Calculations on BiP (#160) with HSE06 (remark: without spin-orbit coupling) yield a calculated band gap of 0.23 eV.

Calculations on Na2S3 (Imm2) with r2SCAN+rVV10 yield a calculated band gap of 1.56 eV.

With r2SCAN, we obtain for Ta9Ir8AuGa2Ge7 (I-4m2) a calculated band gap of 1.11 eV.

Calculations on Ti$_{3}$Al$_{4}$O$_{12}$ (#12) with HSE06 yield a calculated band gap of 4.16 eV.